We ran PBEsol on Ta2W4Mo in R-3m (+1.2% uniaxial strain along [0001]) and found that its density of states within about 0.2 eV of the Fermi level is 0.386 states/eV per atom, its energy relative to the unstrained cell is 2.036 meV/atom and its uniaxial stress, positive in tension is 3.232 GPa.
When 1T-tantalum ditelluride in P-3m1, #164 is calculated with PBEsol, the density of states within about 0.2 eV of the Fermi level is 0.612 states/eV per atom and the mean Fermi velocity is 4.995 10⁵ m/s.
When AuSbSe in C2/m is calculated with LDA, the density of states within about 0.2 eV of the Fermi level is 0.225 states/eV per atom.
We ran TPSS on ordered Ta0.875Nb0.125 in Pmmm, #47 and found that its density of states within about 0.2 eV of the Fermi level is 1.365 states/eV per atom.